Computed values

At the DD-r2SCANH with spin-orbit coupling level, IrAsSe (P213, cubic) shows an Eg^dir − Eg (DD-r2SCANH) of 0.48 eV. According to hybrid DFT (HSE06), cadmium diarsenide (Pna21, orthorhombic) has a calculated Eg (direct) of 1.65 eV. At the DFT (r2SCAN) level, the (3 1 0) facet of ordered In0.0625Ga0.9375N (Im-3m, cubic) shows a surface energy per unit area of 1.21 J m⁻². According to r2SCAN+rVV10, the (1 0 0) facet of YRhO3 (Pnma, orthorhombic) (remark: about 1.1 eV less on a face of like energy) has an EA (semi-local DFT) of 3.71 eV and an ionisation energy I at the semilocal level of 4.91 eV. At the DFT (r2SCAN) level, Cu16Fe7PdSn8Se32 (I-42m) shows a cell volume per atom of 23.0 Å3/atom. At the r2SCAN+rVV10 level, Sr3GaN3 (P63/m, hexagonal) shows a total magnetic moment per atom of 0.00 μB/atom. At the r2SCAN+U level, VP2O7 (P21, monoclinic) shows a formation energy of -2.46 eV per atom. At the DFT (r2SCAN) level, MgNiGa4 (Cmcm, orthorhombic) shows a bulk modulus of 86 GPa. At the DFT (r2SCAN) level, Ag2Te2Se (R-3m, rhombohedral) shows an adsorption energy E_ads of H at the r2SCAN level of -0.28 eV, a ΔE_OOH* (r2SCAN) of 4.167 eV and a r2SCAN adsorption energy of H relative to that of OOH of -4.44 eV. According to DFT-LDA, the (0001) surface of Ni2SnSe3 (P-3m1) (no spin) has a work function Φ of 4.76 eV. According to DFT (r2SCAN), Ca3CoMnO6 (R-3c) has a largest atom-resolved magnetic moment of 2.52 μB, a magnetization of 0.00 T and an E(lowest non-FM order) − E(FM) of -5 meV per magnetic atom. At the r2SCAN+rVV10 level, Cu2Al2TeSe3 (C2) shows an elastic shear modulus of 30 GPa and an E-modulus of 79 GPa.